Calculated properties

At the r2SCAN+rVV10 level, a free-standing (111) slab of polar orthorhombic (Pca21) HfO2 with 5 cation layers (polar axis c, with 1 × (F⁻ added on the positive face and H⁺ added on the negative face) per 45 Å² cell) (remark: not checked against measurements; sensitive to the arrangement of H; the k-mesh can miss a band edge) shows an electron affinity (from the bulk band edge, polarization's positive face) of 2.97 eV and an electron affinity (from the bulk band edge, polarization's negative face) of 1.54 eV.
At the r2SCAN+rVV10 level, an m-Hf0.5Zr0.5O2 (-111) slab in vacuum (P21/c, 5 cation layers) (Hf and Zr in alternate planes, with 2 × (O replaced by 2 F) on each face per 44 Å² cell) (remark: not checked against measurements; the k-mesh can miss a band edge) shows an electron affinity (from the bulk band edge, face with the higher vacuum level) of 4.87 eV and an electron affinity (from the bulk band edge, face with the lower vacuum level) of 4.00 eV.